Al2O3 on In3GaZn2O8 (both amorphous), Al atom (bonded to 4 O at 1.71 to 1.84 Å; 2.7 Å from the defect's centre; 0.2 Å into the amorphous In3GaZn2O8 from the interface) at an O vacancy (charge +2; 1.2 Å into the amorphous Al2O3 from the interface) in a stack by HSE (remark: one small model of the interface; includes a wider rearrangement of the stack) → ground-state IAO charge of Al 1.34 e